Computed values

PET-OMAD-S+D3(BJ) (machine-learned potential) gives a sheet of InGaSSe (R3m) (1 layer) an energy of cleavage of 0.48 J/m^2.
HSE06@PBE gives a 2D sheet of orthorhombic TlI (2L) an ionization potential of 5.54 eV. In the lab, TlI (Cmcm) shows an ionisation energy of 5.6 eV (photoelectric emission).
LDA predicts that the GaAl<sub>4</sub>P<sub>4</sub>As(0 1 0) surface (Cm, no. 8) (7.9 Å slab) has an EA of 4.52 eV.
WC predicts that the alpha-CsCl(1 1 0) surface (Pm-3m, no. 221) (8.6 Å slab) (remark: doubtful: it includes the strain energy of another functional's geometry) has a surface energy σ of 0.16 J/m^2.